r²SCAN gives a Ga atom (bonded to 4 O; 3.52 Å from the defect) at an O vacancy holding one H (charge +1; as H on metal; the missing O was bonded to 2 In and 1 Ga; nearest metals In at 1.8 Å, In at 2.0 Å, Ga at 2.8 Å, In at 3.6 Å and Ga at 3.7 Å) in amorphous In-Ga oxide (In:Ga = 1:1) (remark: such values missed their lab check; a learned potential made the glass; includes a lasting rearrangement of the glass) a ⁷¹Ga quadrupolar coupling constant C_Q of -4.0 MHz and an EFG asymmetry parameter η of 0.56.

ωB97X-D3(BJ) predicts that gaseous PFBr⁻ (singlet, anion of: bromofluorophosphorus) has a harmonic normal-mode frequency no. 1 of 3 counted from the lowest of 195 cm⁻¹, a harmonic normal-mode frequency no. 2 of 3 counted from the lowest of 351 cm⁻¹ and a harmonic normal-mode frequency no. 3 of 3 counted from the lowest of 690 cm⁻¹.

r²SCAN+rVV10 gives Mn(EtCp)2 adsorbed on hydroxylated α-Al2O3(0001), with 15.3 bridging OH per nm² (molecularly adsorbed at 0.73 per nm²) an E<sub>def</sub>(surface) of 0.01 eV, an adsorbate distortion energy of 0.04 eV, an E<sub>int</sub> between the deformed adsorbate and surface of -1.07 eV and an E<sub>ads</sub>,nl (nonlocal dispersion part of the adsorption energy) of -0.65 eV.

r²SCAN gives an O atom (bonded to 2 In, 1 Ga and 1 Zn; 2.58 Å from the defect) at an O vacancy (charge 0; the missing O was bonded to 1 In, 2 Ga and 1 Zn; nearest metals In at 1.6 Å, Zn at 2.0 Å, Ga at 2.3 Å, Ga at 2.5 Å and Ga at 2.8 Å) in amorphous InGaZnO4 (remark: not checked against measurements; a learned potential made the glass; with the core hole its sign may differ) an initial-state ΔBE(O 1s) vs. the O mean in the defect-free film of 0.15 eV and an initial-state oxygen 1s core-electron binding energy minus that of the same atom without the defect of 0.35 eV.

LAK on r²SCAN geometries gives an In atom (bonded to 6 O at 2.09 to 2.49 Å) in amorphous In-Ga oxide (In:Ga = 2:1) (defect-free, quenched sample 1) (remark: such values missed their lab check, which had only other elements; a learned potential made the glass) a C_Q(¹¹⁵In) of 223 MHz.

PBE0-D3(BJ)//ωB97X-D3(BJ) predicts that gaseous TaCl5(NMe3) (name: pentachloro(trimethylamine)tantalum) (remark: not checked against measurements) has an IP_vert of 10.07 eV, an adiabatic ionization potential (cation consists of loosely bound fragments) of 8.18 eV, an electron affinity (vertical) of 1.92 eV, an adiabatic electron affinity of 2.21 eV and a vertical electron detachment energy of the anion of 2.46 eV.

HSE predicts that Li-P co-doped wurtzite AlN with 12.5% Li and 12.5% P on the cation sites (fully relaxed, single Al<sub>36</sub>Li<sub>6</sub>P<sub>6</sub>N<sub>48</sub> SQS) has a v<sub>L</sub> along c at constant D of 9.52 km/s.

LAK + defect scattering theory gives a fluorine interstitial defect in Rh (rhodium) (Fm-3m) a specific residual resistivity (dilute limit) of 4.03 μΩ cm per at.%.

transition-state theory on optB88-vdW//r²SCAN+rVV10 (no better than guessing on published processes) gives the initial uptake of bis(ethylcyclopentadienyl)ruthenium after the inhibitor trichloro(propyl)silane (100 Pa; a full layer wherever it stays) on uncovered Cu(111) compared with a SiOCH surrogate, methylated amorphous SiO<sub>2</sub> carrying 2.8 Si-bound CH<sub>3</sub> and 1.4 OH per nm² (p<sub>precursor</sub> = 10 Pa) (remark: r2SCAN+rVV10 missed its lab check on sticking probabilities; first steps on ideal surfaces, not a film's selectivity; one patch of a glass that a learned potential made; the limits are for a further step that takes 1 s or no time; the slab may have a lower form; this approach missed its lab check on selectivity; uptake on Cu(111) may be too high; uptake on SiOCH may be too high) a minimum log10 ratio of the uptake rate on Cu(111) to that on SiOCH at 150 °C of 9.4, a minimum log10 ratio of the uptake rate on Cu(111) to that on SiOCH at 250 °C of 9.8, a minimum log10 ratio of the uptake rate on Cu(111) to that on SiOCH at 350 °C of 7.6, an upper bound of log_10(r_Cu(111)/r_SiOCH), r = uptake rate, at 150 °C of 18.1, an upper bound of log_10(r_Cu(111)/r_SiOCH), r = uptake rate, at 250 °C of 13.2 and an upper bound of log_10(r_Cu(111)/r_SiOCH), r = uptake rate, at 350 °C of 10.4.

rev-vdW-DF2//r²SCAN+rVV10 gives thiophene adsorbed on bare TiN(100) (1.16 nm² cell) (remark: not checked against measurements) an E<sub>ads</sub> of the molecule (negative = bound) of -0.91 eV.

r²SCAN with semicore states gives a Zn atom (bonded to 4 O at 2.01 to 2.04 Å) in amorphous In-Zn oxide (In:Zn = 1:5) (defect-free, quenched sample 1) (remark: such values missed their lab check; a learned potential made the glass) a C_Q(⁶⁷Zn) of -16.4 MHz.

scalar-relativistic CCSD(T) gives an isolated system of one neutral rubidium atom and one neutral strontium atom (lowest-lying state found, measured from the free-atom dissociation limit) (remark: not checked against measurements) an interaction energy ΔE<sub>int</sub> at 4 Å of 0.012 eV.

a collision-limit estimate on PBE0-D3(BJ) predicts that the gas-phase reaction [RhCl(CO)2]2 → 2 RhCl(CO)2 (remark: not checked against measurements) has a log10 k<sub>∞</sub> (s⁻¹), upper bound, 200 °C of -5.6, a log10 k<sub>∞</sub> (s⁻¹), upper bound, 300 °C of -1.0 and a log10 k<sub>∞</sub> (s⁻¹), upper bound, 400 °C of 2.1.

RPBE gives the Σ65 (810)[001] symmetric tilt grain boundary in fcc Cu (remark: not checked against measurements; a lower structure may exist; may depend on the cell's size) a W<sub>sep</sub> of 2.01 J/m².

r²SCAN-D4//ωB97X-D3(BJ) gives the IrO<sub>2</sub> + Br⁺ + 2e⁻ channel in the electron ionization of gas-phase IrO<sub>2</sub>Br (remark: not checked against measurements) a 0 K thermochemical threshold energy of 15.15 eV.

GGA-PBEsol gives rocksalt-structured AlN with substitutional Yb at a cation fraction of 4.17% (fully relaxed, single Al<sub>46</sub>Yb<sub>2</sub>N<sub>48</sub> SQS) (remark: the same calculation in HSE06 missed its lab check; 4f levels left out) a calculated electronic band gap (counting any defect levels) of 3.98 eV.

harmonic transition-state theory on optB88-vdW//rev-vdW-DF2 predicts that the reaction CHC(O)CC(C)O* → CC(O)CC(C)O* + H* on Mo(321) (remark: the same calculation in rev-vdW-DF2 missed its lab check on barriers) has a log10 k<sub>f</sub>(200 °C) in s⁻¹ of 4.1, a log10 k<sub>f</sub>(300 °C) in s⁻¹ of 5.7, a log10 k<sub>f</sub>(400 °C) in s⁻¹ of 6.8 and a log10 k<sub>b</sub> (s⁻¹ per site, unit coverages) at 300 °C of 5.1.

transition-state theory on rev-vdW-DF2//r²SCAN+rVV10 gives the reaction SiH3Cl(g) → SiH2Cl* + H* (dissociative adsorption) at two neighbouring rebonded atoms at a step's foot (bare Si and bare Si) on clean vicinal Si(001)-2×1 with rebonded SB steps (cell cross-section 4.73 nm² parallel to the surface) (remark: r2SCAN+rVV10 missed its lab check on barriers; the steps were kept buckled, though a level form with spins is lower in some methods) a log10 of the surface reaction rate constant in s⁻¹, starting from the adsorbed state, at 800 °C of 11.2 and a log10 of the surface reaction rate constant in s⁻¹, starting from the adsorbed state, at 1000 °C of 11.3.

HSE06-D3(BJ)//r²SCAN+rVV10 with a CCSD(T) cluster correction gives the etch step (*O)2Si(OH)2 + H2O(g) → (*O)Si(OH)3 + *OH (H2O breaking the Si-O back bond; once the site has reacted with 1 H2O) on amorphous SiO<sub>2</sub> slab terminated with OH at an areal density of 4.1 nm⁻² (surface Si with pre-reaction bonds to O of 1.62, 1.63, 1.63 and 1.64 Å, of which the 1.63 Å one breaks, lateral cell area 1.45 nm²) (remark: not checked against measurements; one patch of a glass that a learned potential made; one site of one small amorphous model; the surface is metastable, as it has a lower form) a reactant adsorption energy (negative if bound) of -0.72 eV and an energy of reaction (infinitely separated reactants to product) of -0.38 eV.

r²SCAN-D4//ωB97X-D3(BJ) predicts that the gas-phase ion-pair formation e⁻ + BEtCl2 → BCl2⁻ + C2H5⁺ + e⁻ (remark: not checked against measurements) has a 0 K thermochemical threshold energy of 11.20 eV.

transition-state theory on rev-vdW-DF2//r²SCAN+rVV10 gives the reaction HfCpCl3 → Hf(C5H5)Cl2* + Cl* (HfCpCl3 = trichloro(cyclopentadienyl)hafnium) at a full inhibitor layer of butanethiol (bound by BuSH → C4H9S* + ½ H2; 5.7 per nm²), less one molecule per cell, on bare (0001) face of ruthenium (10 Pa gas pressure, 1.57 nm² cell) (remark: not checked against measurements; from a constrained structure, not a true saddle; the inhibitors move aside, over an unknown barrier; the product can fall back, so it assumes a further step that takes 1 s; the top may be a constrained point on the way into the layer; with estimated vibrations) a log₁₀ of the net reaction rate per surface site (s⁻¹) at 150 °C, side reactions ignored of -18.2, a log₁₀ of the net reaction rate per surface site (s⁻¹) at 250 °C, side reactions ignored of -17.5 and a log₁₀ of the net reaction rate per surface site (s⁻¹) at 350 °C, side reactions ignored of -17.0.

r²SCAN+rVV10 gives one Mo atom on a free-standing 1H-MoTe<sub>2</sub> sheet with an O impurity on one Te site of the upper surface (remark: this method missed its lab check) an adsorption energy at the most stable site, relative to the isolated atom (positive = bound) of 3.91 eV, an energy at the penetration transition state, referenced to the free atom of -0.16 eV, a formation energy at the most stable site, referenced to bulk Mo of 2.08 eV, an energy relative to bulk Mo at the transition state for passing through of 5.83 eV, a most favourable site energy, adatom on the perfect sheet taken as zero of -2.87 eV and a relative energy of the pass-through transition state (zero: adatom on pristine sheet) of 0.88 eV.

CCSD(T)//ωB97X-D3(BJ) gives the gas-phase dissociative ionization e⁻ + MoCl2(NH2) → MoCl2⁺ + NH2 + 2 e⁻ (remark: not checked against measurements) a 0 K thermochemical threshold energy of 12.31 eV.

r²SCAN predicts that Ni substituting for Sc at the Σ5 (210)[001] symmetric tilt grain boundary in L1_2-Al<sub>3</sub>Sc (segregation site: most open Sc, boundary area per solute atom = 1.12 nm²) (remark: not checked against measurements; the solute relaxes over 1 Å off that site) has a segregation energy relative to a substitutional site in bulk Al<sub>3</sub>Sc (negative = favorable segregation) of -0.79 eV.